Calculated properties

When ZnInHfN3 (P21) is calculated with r²SCAN+rVV10, the density is 7.93 g/cm³, the energy above competing phases is 68 meV/atom and the cohesive energy is 5.04 eV/atom. We ran r²SCAN+rVV10 on ScMn3P3 (No. 8) and found that its magnetic moment is 0.10 μB/atom. We ran r2SCAN on VCrAl4 (No. 5) and found that its shear modulus is 65 GPa and its Young's modulus is 160 GPa. We ran r2SCAN on the (11-21) surface plane of AIS (No. 186) and found that its surface energy is 0.43 J/m2. When Fe2SnGe (No. 164) is calculated with r2SCAN, the formation energy is 0.04 eV/atom. When PdH2S4O14 (No. 14) is calculated with r²SCAN+rVV10, the volume is 12.0 Å³/atom. When GaVO3 (No. 194) is calculated with HSE06, the magnetic moment is 0.40 μB/atom. When the (10-11) surface plane of Ta3O (No. 167) is calculated with r2SCAN, the surface energy is 2.31 J/m2.